At the r2SCAN0 level, F48NbPd8Pt7 (#148) shows a formation energy of -1.8 eV/atom.
According to r2SCAN+rVV10, the In2O4Sr(001) surface (#62) has an ionization potential of 5.6 eV.
According to hybrid DFT (HSE06), Bi14O24S (#8) has a theoretical band gap of 4.0 eV.
According to DFT (r2SCAN), the Ba3Nb4O12(211) surface (#229) has a surface energy of 1.2 J/m2.